First-principles data

2H delafossite copper aluminum oxide ((10-10) in-plane biaxial strain of +0.8%) was studied in MACE-MPA-0 (machine-learned potential), where its lowest optical phonon frequency at Γ (imaginary shown as negative) equals 76.57 cm-1.
NbW3 (No. 71) (pressure: 2 GPa) was studied in HSE06 hybrid DFT, where its lowest optical phonon frequency at Γ (imaginary shown as negative) equals 159.7 cm-1.